Simulation summary

Sc4ZrN5 (space group I4/mmm), (110) surface; DFT-PBEsol; WF: 2.66 eV
radium niobium oxide RaNbO₃ (space group Pm3̄m), (310) surface plane; r2SCAN+rVV10; WF: 2.48 eV
strontium copper zinc silicide Sr₃CuZn₂Si₃ (space group Cmcm), (302) surface plane; DFT (LDA); WF: 3.69 eV
CsSc3Ru2Sn (space group I4/mmm), (001) surface; DFT-r2SCAN; WF: 1.78 eV
PbIr₄SrGe₂Si₂(001) surface (space group P4/mmm); DFT-r2SCAN; WF: 3.59 eV
1T-SiTe₂(101̄1) surface; r2SCAN+D4; WF: 5.29 eV
barium silver sulfide Ba₆AgS₅ (space group P3̄m1), (011̄3) surface plane; DFT-PBEsol; WF: 2.32 eV
lanthanum silicide LaSi₂ (space group P6/mmm), (101̄1) surface plane; r2SCAN+rVV10; WF: 3.88 eV
actinium platinum nitride Ac₂PtN₃ (space group Immm), (001) surface plane; r2SCAN+rVV10; WF: 4.40 eV
Fe₆Ge₂P(101̄1) surface (space group P6̄2m); DFT-r2SCAN; WF: 4.36 eV
intermetallic Li₂RuAl(110) surface (space group F4̄3m); DFT-r2SCAN; WF: 3.80 eV
Y2PdSn6 (space group Cmmm), (150) surface; DFT-r2SCAN; WF: 3.84 eV